Calculated properties

When the (101) surface of Ba3Lu2O6 in I4/mmm (4.2 Å film) is calculated with EV93, the electron affinity is 1.7 eV. We ran HSE06 on the (010) surface of InGaAl3Sb5 in Cm (4.4 Å film) and found that its electron affinity is 3.5 eV. When the (010) surface of BaVSn2F8 in P-1 (16.5 Å film) is calculated with HISS, the electron affinity is 2.2 eV. When a neutral carbon antisite on the chlorine site (CCl) in a sheet of CoC4N2H4Cl2 (26 atoms per supercell) is calculated with LDA (remark: doubtful), the electron affinity is 3.9 eV. When a sheet of Ga4TeSeS2 is calculated with LDA (remark: doubtful), the electron affinity is 4.2 eV. When the (001) BeP2 surface in P2_1/c, #14 (film thickness 6.9 Å) is calculated with r2SCAN, the electron affinity is 3.7 eV. We ran LDA on a sheet of WMo3Se4Te4 in Cm (2 layers) (remark: doubtful) and found that its electron affinity is 4.9 eV. We ran HISS on the (110) zircon-type VScO4 surface in I4_1/amd, #141 (film thickness 12.0 Å) and found that its electron affinity is 4.7 eV. We ran PBEsol on the (010) IrAsTe surface in Pca2_1, #29 (film thickness 6.2 Å) and found that its electron affinity is 4.4 eV. When a sheet of MoSSe in R3m, #160 (thickness of 2 layers) is calculated with LDA (remark: doubtful), the electron affinity is 3.9 eV. When a neutral iodine antisite on the bromine site (IBr) in a sheet of ordered BiOBr0.5I0.5 (24 atoms per supercell) is calculated with r2SCAN (remark: doubtful), the electron affinity is 4.8 eV. We ran rev-vdW-DF2 on the (100) surface of Na2CN2 in C2/m (11.8 Å film) and found that its electron affinity is 2.1 eV.